First-principles data

thermal ALD of TiAl on Al-terminated γ-TiAl(110) from Ti(C6H6)2, then Al(CH3)3, doses: 10 Pa for 2 s then 100 Pa for 10 s, with 5 s purges / a mean-field microkinetic model on optB88-vdW//rev-vdW-DF2 (worse than guessing on published processes) (remark: this model missed its lab check; the model has no sink for the precursor's carbon, so any that stays limits growth; saturation is unsure, as dense layers rebuild the surface; the cycles deposit an excess of the co-reactant's metal, with solid C favoured; the co-reactant alone keeps depositing its own metal) / net Al deposition per ALD cycle at 400 °C 2.6 atoms/nm² / net Ti deposition per ALD cycle at 400 °C 0.00 atoms/nm²
thermal ALD of RuAl on Al-terminated RuAl(100) from [RuCl2(CO)3]2, then AlH3(N(CH3)3), doses: 10 Pa for 2 s then 100 Pa for 10 s, with 5 s purges / a mean-field microkinetic model on rev-vdW-DF2 (worse than guessing on published processes) (remark: this model missed its lab check; growth from the precursor alone may be false; the model has no sink for the precursor's carbon, so any that stays limits growth; some by-products' volatility is assumed; the cycles deposit an excess of the co-reactant's metal, with solid C favoured; the co-reactant alone keeps depositing its own metal) / net Al deposition per ALD cycle at 200 °C 9.3 atoms/nm² / net Ru deposition per ALD cycle at 200 °C 0.00 atoms/nm²
thermal ALD, film: Al<sub>3</sub>Ti, starting surface: Al<sub>3</sub>Ti(110), Al-terminated, pulse sequence: Ti(CH<sub>3</sub>)Cl<sub>3</sub>, AlH(CH<sub>3</sub>)<sub>2</sub>, doses: 10 Pa for 2 s then 100 Pa for 10 s, with 5 s purges / a mean-field microkinetic model on r2SCAN+rVV10//rev-vdW-DF2 (worse than guessing on published processes) (remark: this model missed its lab check; the model has no sink for the precursor's carbon, so any that stays limits growth; saturation is unsure, as dense layers rebuild the surface; the cycles deposit an excess of the co-reactant's metal, off the film's composition, with solid C favoured; the amount may depend on the film's assumed reach; the co-reactant alone keeps depositing its own metal) / net Al deposition per ALD cycle at 300 °C 21000 atoms/nm² / net Ti deposition per ALD cycle at 300 °C 8.1 atoms/nm² / net Al deposition per ALD cycle at 400 °C 440000 atoms/nm² / net Ti deposition per ALD cycle at 400 °C 6.9 atoms/nm²
thermal ALD of Al3Sc on Al/Sc-terminated Al3Sc(111) from ScCl3, then AlH(CH3)2, doses: 10 Pa for 2 s then 100 Pa for 10 s, with 5 s purges / a mean-field microkinetic model on RPBE//rev-vdW-DF2 (worse than guessing on published processes) (remark: this model missed its lab check; saturation is unsure, as dense layers rebuild the surface; no growth of Al3Sc; that may be false, as this functional puts deposition too far uphill) / net Al deposition per ALD cycle at 100 °C 0.00 atoms/nm² / net Sc deposition per ALD cycle at 100 °C 0.00 atoms/nm²